Simulation summary

- tetragonal BiSnAg4 (#123): DFT (r2SCAN) density of states within about 0.2 eV of the Fermi energy 0.335 states/eV per atom
- AuF2 (Cmce): vdW-DF2 (remark: without LO-TO splitting) highest phonon wavenumber at q = 0 (without LO–TO splitting) 429 1/cm
- ScNi4Ga (Cmmm): DFT (PBEsol) softest optical mode frequency at q = 0 (negative if unstable) 81.87 1/cm
- Mg3O2Se (Immm): PBEsol+D3(BJ) softest optical mode frequency at q = 0 (negative if unstable) -189.7 1/cm